Compound & Space group & Case & Functional & Result \\
\hline
orthorhombic Rb$_2$Li$_3$MnS$_4$ & Ibam & - & r²SCAN & formation enthalpy -1.31 eV/atom \\
cubic Cs$_2$LiLuF$_6$ & Fm-3m & - & r²SCAN & average volume per atom 16.8 A^3/atom \\
monoclinic HgSi$_2$O$_5$ & C2 & - & r2SCANh & computed min. direct gap 5.15 eV; mass density 4.40 g/cm3; formation energy ΔE$_{cp}$ relative to the most competing phases 40 meV atom⁻¹ \\
orthorhombic CsY$_2$F$_7$ & Cmmm & - & HSE & net magnetic moment μ 0.00 Bohr magnetons per atom \\
monoclinic KTaS$_3$ & Cc & - & r2SCAN+rVV10 & net magnetic moment μ 0.00 Bohr magnetons per atom \\
inverse spinel magnesium orthostannate & Imma & - & r²SCAN & bulk elastic modulus 147 GPa \\
tetragonal NaInS & P4/nmm & - & r²SCAN & net magnetic moment μ 0.00 Bohr magnetons per atom \\
monoclinic Si$_2$(CN$_2$)N$_2$ & Pc & no spin & r²SCAN & mass density 2.29 g/cm3; atomisation energy per atom 5.93 eV/atom \\